DFT results

RbCs2AsF6 (Fm-3m); HSE06; cell volume per atom 21 Å³ per atom
carbon diselenide (CSe2) (P42/mnm), 1.5 GPa; optB88-vdW; cell volume per atom 26 Å³ per atom